At the PBE+D3 level, AlGaO3 [R3c, no. 161] (+1% biaxial strain in the (11-20) plane) shows an energy relative to the unstrained cell of 2.409 meV/atom and a mean in-plane stress, positive in tension of 3.979 GPa.
According to PBE+rVV10L, MnSe2 (manganese diselenide) [Fd-3m, no. 227] has a theoretical band gap of 0.00 eV.
According to GW (G0W0 from LDA), PbSiC2 [P-4m2, no. 115] (on the lattice of SnSiC2) has a theoretical smallest direct gap of 1.969 eV.
According to RPBE, InGaAsSb [P3m1] (+1.6% biaxial strain in the (10-10) plane) has a density of states within about 0.2 eV of the Fermi level of 0.091 states/eV per atom.
At the PET-OMat-S+D3(BJ) (machine-learned potential) level, ZrGeTe [P4/nmm, no. 129] (-1.2% uniaxial strain along [001]) (remark: without LO-TO splitting) shows a highest zone-center phonon of 247 cm⁻¹.
According to PBE+U, Co2Mn5VO12 [C2/m, no. 12] has a magnetic moment of 1.30 μB per atom.
According to rev-vdW-DF2, SbB3N4 [P-6m2, no. 187] (on the lattice of AlB3N4) has a density of states within about 0.2 eV of the Fermi level of 0.109 states/eV per atom.
According to PBE, Sr2TaSnO6 [P4/mmm, no. 123] has a lattice constant a of 4.134 Å, a lattice constant c of 8.358 Å, a density of 6.636 g/cm³ and a mean distance to the nearest neighbour of 2.201 Å.
At the PET-OMat-S (machine-learned potential) level, SiGe [P-3m1, no. 164] (+2.4% biaxial strain in the (11-20) plane) shows a lowest optical phonon at the zone centre (negative if imaginary) of 84.37 cm⁻¹.
At the LDA level, AlF3 [Pm-3m] (-1% biaxial strain in the (001) plane) (remark: doubtful) shows a hole mass (harmonic mean over directions) of 2.136 m_e.
At the MACE-MPA-0 (machine-learned potential) level, W3Mo2CrN6 [C2/m, no. 12] (+2.4% biaxial strain in the (001) plane) shows a volume of 10.0 Å³ per atom.
At the PBEsol level, VMoN2 [P-6m2, no. 187] (on the lattice of NbMoN2) shows a density of states within about 0.2 eV of the Fermi level of 0.472 states/eV per atom and a mean Fermi velocity of 3.222 10⁵ m/s.